rutile TiO2 with 1 Ti replaced by Al and 1 O by F in a supercell of 8 formula units, lowest arrangement found, stress-free, space group Cm, the ideal rutile cell's axes a ≤ b
functional: DFT (LDA)
remark: the same calculation in PBEsol on the r2SCAN+rVV10 structure missed its lab check
optical permittivity along a: 6.39
optical permittivity along b: 6.39
optical permittivity along c: 7.45

NiSi (space group Pnma, no. 62), In diffusion by exchange with a vacancy, on Si's site, paired with a vacancy of Si, axes b < a < c
functional: optB86b-vdW on r²SCAN geometries
remark: the same calculation in r2SCAN missed its lab check; an upper bound
activation energy of diffusion at a fixed vacancy concentration: 1.32 eV

clean Ru(0001), band of the antisymmetric deformation of CH3 bonded to N (mixed with the umbrella of CH3 bonded to N; the higher in wavenumber of 2 such; 15 modes per cell) at the reacting site after the step Hf(NMe2)4 → Hf(NMe2)3* + NMe2*, 1.0 nm² cell
functional: r²SCAN+rVV10
remark: the product may have lower forms
share of the named motion in the band: 78 %

hcp Ru(0001) / 4 atomic planes of CsCl-type RuAl(110) / hcp Ru(0001) junction, listed from the bottom up, matched at 15:8:15 surface cells, strained by up to 2.6%, close-packed rows parallel
functional: DFT-r2SCAN
remark: an idealized interface
net Bader charge per area of the lower Ru: -3.0 e/nm²
net Bader charge per area of the RuAl: 6.0 e/nm²
net Bader charge per area of the upper Ru: -3.0 e/nm²

SiBr2Cl2 on (110)-oriented tetragonal MoSi2 with a mixed Mo/Si terminating layer
functional: r²SCAN+rVV10//rev-vdW-DF2
remark: the same calculation in rev-vdW-DF2 missed its lab check
adsorption energy (negative if bound): -2.10 eV
formation energy (against HCl(g), SiH4(g), HBr(g) and H2(g)): -5.32 eV

amorphous InGaZnO4 quenched at 3 K/ps, Ga atom (bonded to 4 O; 2.79 Å from the defect) at interstitial H (charge -1; as a hydroxyl; nearest metals Ga at 2.4 Å, Ga at 2.5 Å, Zn at 2.5 Å, Ga at 2.8 Å and In at 2.8 Å)
functional: HSE06 on r²SCAN geometries
remark: such values missed their lab check; a learned potential made the glass; the structure isn't a minimum in HSE06; metals trap two of the electrons, and in HSE06 such forms are almost never as stable as charge +1; includes a lasting rearrangement of the glass
quadrupole coupling C_Q of ⁷¹Ga: -19.6 MHz

amorphous HfO2 with 6.7 OH per nm², (cyclopentadienyl)tris(dimethylamido)hafnium adsorbed on a full inhibitor layer of methanethiol (bound by MeSH + OH* → CH3S* + H2O; 3.3 per nm²), less one molecule per cell,, 1.19 nm² cell
functional: transition-state theory on ωB97M-V//r²SCAN+rVV10
remark: not checked against measurements; one patch of a glass that a learned potential made; with estimated vibrations
Arrhenius activation energy of molecular desorption (250 °C): 1.28 eV
log10 of the rate constant of molecular desorption in s⁻¹ (150 °C): 3.8
log10 of the rate constant of molecular desorption in s⁻¹ (250 °C): 6.7
log10 of the rate constant of molecular desorption in s⁻¹ (350 °C): 8.7

Cu(100), with half a layer of Cl in fourfold hollows (c(2×2)), reaction SiMe3(NMe2) → C5H14NSi* + H* (by C-H scission, with the H going to the surface's Cl; SiMe3(NMe2) = (dimethylamino)trimethylsilane), 1.01 nm² cell
functional: rev-vdW-DF2//r²SCAN+rVV10
remark: not checked against measurements
reaction energy (from the separated reactants to the adsorbed products, with the surface annealed): 0.66 eV

Si(100)-(2×1), with one H on each dimer atom, ordered monolayer of the alkene C13H26 (Si-H* + R-CH=CH2 → Si-CH2CH2R*, R = undecyl), 3.38 molecules per nm², 2 per cell
functional: r²SCAN+rVV10 on rev-vdW-DF2 geometries
remark: this kind of calculation missed its lab check; such changes were mostly too negative
change in work function on coating (the step in the vacuum level, with no band bending): -0.62 eV

complex of Ta_Mo and a nearby H adatom in unsupported monolayer 2H-MoSe2
functional: r²SCAN+rVV10
remark: the same atoms are lower as another defect; a lower bound, as the guest's own compounds aren't counted; not checked against measurements
formation energy when neutral (Mo-rich, with Ta from bcc Ta and H from H2 gas): 0.19 eV
formation energy when neutral (Se-rich, with Ta from bcc Ta and H from H2 gas): -1.85 eV

the gas-phase dissociative ionization e⁻ + ZrCl2(OiPr) → ZrCl(OiPr) + Cl⁺ + 2 e⁻
functional: B2GP-PLYP-D3(BJ)//ωB97X-D3(BJ)
remark: not checked against measurements; a ground state's spin is unsure
thermochemical threshold energy at 0 K: 18.31 eV

gas-phase reaction Si(OMe)3(StBu) → Si(OMe)3(SH) + Me2C=CH2
functional: ωB97M(2)//PBE0-D3(BJ)
remark: not checked against measurements
activation enthalpy at 298 K (one step): 215.4 kJ/mol

amorphous Si3N4 with 4.3 NH2 and 4.3 NH per nm², reaction N-H* + HfCl4 → N-HfCl3* + HCl at a full inhibitor layer of trichloro(propyl)silane (bound by Si(nPr)Cl3 + H* → SiC3H7Cl2* + HCl; 2.6 per nm²), less one molecule per cell,, 1.16 nm² cell
functional: r²SCAN+rVV10
remark: not checked against measurements; an unconfirmed saddle; its edge-sharing tetrahedra may be unusually reactive; one patch of a glass that a learned potential made; the slab has a lower form
transition-state energy (relative to the separated reactants): 1.03 eV
activation barrier (from the adsorbed state): 1.57 eV
shift of the transition-state energy by the inhibitor (inhibited less uninhibited surface, each at its best site): 2.32 eV

gas-phase dissociative electron attachment e⁻ + Ru(dmae) → Ru + dmae⁻, dmae: 2-dimethylaminoethoxo
functional: B2GP-PLYP-D3(BJ)//ωB97X-D3(BJ)
remark: not checked against measurements; a ground state's spin is unsure; spin-contaminated; an atom's spin-orbit lowering may be too small
thermochemical threshold energy at 0 K: 1.52 eV

reaction IrO2(OH)(g) + e⁻ → IrO2⁺(g) + OH⁻(g) + e⁻
functional: ωB97M-V//ωB97X-D3(BJ)
remark: not checked against measurements
thermochemical threshold energy at 0 K: 12.37 eV

180° polarization domain wall on (21-30) in wurtzite-structure ZnO, an IDB* with a kink every 2½ cells, whose step moves those kinks, at +2% biaxial strain across the polar axis
functional: HSE06 on r²SCAN+rVV10 geometries
remark: not checked against measurements
wall energy: 144.9 mJ/m²
barrier for the whole wall to move one step: 66.3 mJ/m²

Be12Mo (space group I4/mmm, no. 139), r2SCAN structure
functional: DFT-PBEsol
product ρλ of resistivity and mean free path (constant mean free path, along a): 25.7 ×10⁻¹⁶ Ω m²
product ρλ of resistivity and mean free path (constant mean free path, along c): 14.9 ×10⁻¹⁶ Ω m²
product ρλ of resistivity and mean free path (constant mean free path, from the conductivity's mean over directions): 20.7 ×10⁻¹⁶ Ω m²

W on Ga's site with added H near the interface of amorphous Al2O3 on amorphous InGa3Zn2O8, 6.3 Å into the amorphous InGa3Zn2O8 from interface 1
functional: DFT-HSE06
remark: one site in one model; includes a wider rearrangement of the stack; binding against interstitial H probably comes from the glass's unlike sites, not an attraction; an unsure charge correction; not checked against measurements
binding energy (positive if bound) relative to interstitial H 5.5 Å into the amorphous InGa3Zn2O8 (Fermi level at mid-gap of amorphous InGa3Zn2O8): 0.94 eV

Cl substituting for Co at the coincidence interface of Si-terminated CoSi2(111) with Ti(0001), substituting on the most open Co site, one solute atom per 0.86 nm², matched at 7:12 surface cells, rotated by 10.9°, Ti strained by -2.2% and -2.2%
functional: DFT-r2SCAN
remark: not checked against measurements; an idealized interface, with no sites tried inside the Ti; the partner has distorted; a lower, rearranged form isn't counted; the host has moments that may be an artifact; the interface was relaxed in a higher electronic state
segregation energy from a substitutional site in bulk CoSi2 (negative if bound): -0.59 eV

gaseous W(CO)3(PH3)⁺, doublet, cation of: tricarbonyl(phosphine)tungsten
functional: ωB97X-D3(BJ)
Hirshfeld charge on the W atom: 0.44 e
least positive Hirshfeld charge on one carbonyl ligand: 0.02 e
most positive Hirshfeld charge on one carbonyl ligand: 0.11 e
Hirshfeld charge on the phosphine ligand: 0.39 e
Hirshfeld spin population on the W atom: 0.70
lowest Hirshfeld spin population on one carbonyl ligand: 0.07

gaseous InMe(NH3), name: ammine(methyl)indium
functional: r²SCAN-D4//ωB97X-D3(BJ)
remark: not checked against measurements; the ion is at best metastable
anion vertical detachment energy (the anion is in loosely held pieces): 0.39 eV

non-crystalline SiO2 with 4.1 surface OH groups per square nanometer, reaction O-[C4H12NSi]* + AlMe2(OiPr) → O-AlMe(OiPr)* + [C4H12NSi]Me (AlMe2(OiPr) = isopropoxodimethylaluminium) at a full inhibitor layer of bis(dimethylamino)dimethylsilane (bound by SiMe2(NMe2)2 + H* → SiC4H12N* + C2H7N; 2.1 per nm²), less one molecule per cell,, 1.45 nm² cell, gas at 10 Pa
functional: transition-state theory on HSE06-D3(BJ)//r²SCAN+rVV10
remark: not checked against measurements; one patch of a glass that a learned potential made; the reference layer relaxed to a lower form; the slab has a lower form; with estimated vibrations
log10 of the net rate per site in s⁻¹, ignoring competing reactions (150 °C): -14.7
log10 of the net rate per site in s⁻¹, ignoring competing reactions (250 °C): -9.7
log10 of the net rate per site in s⁻¹, ignoring competing reactions (350 °C): -8.2

antimony-doped ZrO2 in the polar Pca2_1 phase, Sb on 18.8% of cation sites with compensating V_O on 4.69% of O sites, stress-free, one quasi-random Zr26Sb6O61 cell
functional: DFT-PBEsol
remark: not checked against measurements
mean optical permittivity: 5.85

wurtzite AlN, H–Sc complex (H_i–Sc_Al), charge +1, Cs symmetry, local vibrational mode: the 3rd highest of 3, a bend or wag of H across its bond to N
functional: DFT-r2SCAN
harmonic wavenumber: 979 cm-1